Calculated properties

AsSbSTe$_{2}$ (space group R3m), two-dimensional structure, 3 layers by PBE+D3(BJ) => cleaving energy 0.46 J/m^2
HfZrS4 (space group C2/m), sheet, 1 layer by PET-OMat-S+D3(BJ) (machine-learned potential) => cleaving energy 0.41 J/m^2
ZrTiN$_{2}$Cl$_{2}$ (space group P2/m), two-dimensional structure, 2 layers by PBE+D3(BJ) => cleaving energy 0.30 J/m^2
TiPS$_{3}$ (space group R$\bar{3}$), two-dimensional structure, 3 layers by PBE+D3(BJ) => cleaving energy 0.44 J/m^2
WMoSe$_{4}$ (space group C2/m), two-dimensional structure, 2 layers by SevenNet-0+D3(BJ) (machine-learned potential) => cleaving energy 0.56 J/m^2
ZnTiAs2S8 (space group C2), sheet, 1 layer by MACE-MPA-0+D3(BJ) (machine-learned potential) => cleaving energy 0.35 J/m^2
NiBr2 (space group R-3m), sheet, 2 layers by MACE-MPA-0+D3(BJ) (machine-learned potential) => cleaving energy 0.29 J/m^2
BiSbSeTe$_{2}$ (space group R3m), two-dimensional structure, 3 layers by PBE+D3(BJ) => cleaving energy 0.45 J/m^2
Zr2SnPtS8 (space group C2/m), sheet, 2 layers by CHGNet 0.3.0+D3(BJ) (machine-learned potential) => cleaving energy 0.47 J/m^2
ZrSn$_{2}$PtSe$_{8}$ (space group P2/m), two-dimensional structure, 1 layer by PBE+D3(BJ) => cleaving energy 0.38 J/m^2
Hf$_{2}$ZrSe$_{6}$ (space group R$\bar{3}$), two-dimensional structure, 2 layers by r2SCAN+D3(BJ)-ATM => cleaving energy 0.28 J/m^2
carbon (space group Fmmm), two-dimensional structure, 3 layers by r2SCAN+rVV10 => cleaving energy 0.41 J/m^2